| formula | symmetry | system | lab value | method | intrinsic resistivity at 300 K [uOhm cm] |
|---|---|---|---|---|---|
| NiAs-type NiTe | - | - | - | DFT-PBEsol | 16.2 |
| δ-Al3Ni2 | P-3m1, trigonal | +2% uniaxial strain along [0001] | - | DFT-PBEsol | 5.3 |
| hexagonal close-packed Zr | - | -1% biaxial strain in the (0001) plane | unstrained Zr (α, P63/mmc): resistivity = 41 μΩ cm (293 K) | DFT-PBEsol | 52.2 |
| ordered W0.25Mo0.75N | P-6m2, hexagonal | - | - | DFT-PBEsol | 15.4 |